Calculated properties

We ran DFT-r2SCAN on Y12Mn5C15 [P-62m, hexagonal] and found that its V/N is 15.1 A^3/atom.
We ran r2SCAN+rVV10 on C15H14F2O3S [P-1, triclinic] and found that its conduction-band effective mass at 7° to the b direction is 12 mₑ and its CB effective mass m_e* at 7° from the a* direction is 24 mₑ.
When Ra2RuF8 [C2/m, monoclinic] is calculated with DFT-r2SCAN, the largest sphere-integrated spin magnetic moment is 1.14 μ_B.
We ran DFT-r2SCAN on InGa2Sn [P4/mmm, tetragonal] and found that its absorptive part of the interband relative permittivity at 3 eV is 6.0 and its absorptive part of the interband relative permittivity at 5 eV is 1.2.
We ran DFT-r2SCAN on Nb4Mn2Si5 [Ibam, orthorhombic] and found that its principal EFG component V_zz at the Mn site is -5.21 ×10²¹ V/m², its Mn quadrupolar asymmetry parameter η_Q is 0.71, its magnitude of C_Q(Mn) is 41.6 MHz and its highest-frequency Mn NQR line is 11.5 MHz.
We ran DFT-r2SCAN on FrTl(SO4)2 [R-3] and found that its magnitude of C_Q(S) is 4.29 MHz and its highest-frequency S NQR line is 2.15 MHz.
We ran r2SCAN+rVV10 on Sr2ZnBiAs [P21/m, monoclinic] and found that its C46 is -1.3 GPa.
When KCoRhCl6 [C2] is calculated with r2SCAN+U+rVV10, the valence band effective density of states N_v at 300 K is 2e+20 cm⁻³, the valence-band separation E_v1 − E_v2 within the VBM spin channel is 0.03 eV and the magnitude of the VBM offset between spin channels is 0.04 eV.
When LaAgO2 [R-3m, rhombohedral] is calculated with r2SCAN shifted to the HSE06 gap, the n_∞ is 2.07, the ion-clamped dielectric constant is 4.28, the RI at 589 nm is 2.15, the long-wavelength refractive-index anisotropy is 0.071, the birefringence at 589 nm is 0.095 and the Abbe number is 18.
We ran DFT-r2SCAN on Zr2MnIr3Si4 [P-4m2] and found that its electronic density of states at the Fermi level N(E_F) is 0.36 per eV per atom.
When GaSn2 [R-3m, rhombohedral] is calculated with DFT-r2SCAN, the absorptive part of the interband relative permittivity at 3 eV is 6.9 and the absorptive part of the interband relative permittivity at 5 eV is 3.3.
We ran DFT-HSE06 on CsCu2F5 [P21/c, monoclinic] and found that its calculated minimum direct band gap is 4.55 eV.